Calculated properties

With ωB97M-V//r²SCAN+rVV10, we obtain for the ligand transfer F* + SiCl4 → Cl* + SiFCl3, which hands Cl to a top In atom (originally bonded to 6 F; already with 1 Cl in place of as many F) on InF3(01-12) (1.17 nm² cell) (remark: not checked against measurements; other bonds change too; the product has a lower form) an energy of reaction between the separated reactants and the separated products of -0.04 eV and a reaction energy of the product desorption step of 0.91 eV.